Simulation summary

With DFT (r2SCAN), we obtain for Mg5Sn2 (Ibam) a states at the Fermi level of 0.36 per eV per atom.
With DFT (r2SCAN), we obtain for Y2Zn2Sn (P4/mbm) a states at the Fermi level of 0.31 per eV per atom.
Calculations on La2NiIr3Ge4 (P-4m2) with DFT (r2SCAN) yield a states at the Fermi level of 0.52 per eV per atom.
Calculations on Zr5Mn4In (P4/mmm) with DFT (r2SCAN) yield a states at the Fermi level of 0.69 per eV per atom.
Calculations on Pd3Tl2Se2 (R-3m) with DFT (r2SCAN) yield a states at the Fermi level of 0.50 per eV per atom.
Calculations on NbAu3Zn2 (P4/mmm) with DFT (r2SCAN) yield a states at the Fermi level of 0.37 per eV per atom.
Calculations on HfZrTi2P2 (I4mm) with DFT (r2SCAN) yield a states at the Fermi level of 0.42 per eV per atom.
Calculations on MoPt (Amm2) with DFT (r2SCAN) yield a states at the Fermi level of 0.71 per eV per atom.
Calculations on CsCl-type ZrRh with DFT (r2SCAN) yield a states at the Fermi level of 0.93 per eV per atom.
Calculations on Ta2Nb3In (P4/mmm) with DFT (r2SCAN) yield a states at the Fermi level of 0.77 per eV per atom.
With DFT (r2SCAN), we obtain for Y2AgZn4Al3 (P-4m2) a states at the Fermi level of 0.34 per eV per atom.
With DFT (r2SCAN), we obtain for Mg2Ru5SiP2 (P4/mbm) a states at the Fermi level of 0.43 per eV per atom.
With DFT (r2SCAN), we obtain for ScCoIr2B (P4/mmm) a states at the Fermi level of 0.28 per eV per atom.
With r2SCAN+rVV10, we obtain for La5Sn2Se2 (Cmce) a states at the Fermi level of 0.65 per eV per atom.
With r2SCAN+rVV10, we obtain for TiNb2S6 (C2/m) a states at the Fermi level of 0.49 per eV per atom.
With DFT (r2SCAN), we obtain for BaSrIn2Sn2 (P63/mmc) a states at the Fermi level of 0.11 per eV per atom.